crystal	case	theory	remark	arithmetic mean of the Br-Ga ICOHP over added Br atoms bonded to 1 Ga [eV]	mean ICOBI per Br–Ga bond, added Br with 1 Ga neighbors
a rearranged form of bare β-Ga2O3(010), after replacing 2.9 O per nm² by 2 Br each	1.37 nm² cell	r2SCAN+rVV10	a rebuilt layer, which a real surface needn't reach; from a provisional projection	-6.42	0.90